r2SCAN gives SrAg₂GaSn (I4mm, No. 107) a closest Ag–Ga contact distance of 2.64 Å, a closest Ga–Sn contact distance of 2.67 Å and a closest Sr–Ag contact distance of 3.51 Å.